Ni2ZrTiO6 (R3, #146)
functional: SevenNet-l3i5 (machine-learned potential)
mean atomic volume: 11 Å³/atom

NiAgCu2 (R-3m, #166)
functional: DFT (PBEsol)
lattice parameter a: 2.630 angstrom
c: 25.15 angstrom
theoretical density: 9.715 g/cm3
mean NN distance: 2.506 angstrom

Li2HfWSe6 (R3, #146)
functional: PET-MAD-S 1.6 (machine-learned potential)
frequency of the lowest Γ-point optical mode (negative values denote imaginary frequencies): 43.33 1/cm

ZrLi (Pm-3m, #221)
functional: DFT (PBEsol)
mean atomic volume: 18 Å³/atom